| compound | symmetry | theory | calculated E_g [eV] |
|---|---|---|---|
| Ag2PdSn | No. 31 | PBE | 0.00 |